Formula  Space group  Case  Method  Remark  Highest zone-center phonon frequency [cm⁻¹]
V6IrAl  Pm-3, #200  -  HSE06  without LO-TO splitting  374
antiperovskite Ca3SnO  Pm-3m  -0.75% biaxial strain in the (111) plane  optB88-vdW  without LO-TO splitting  312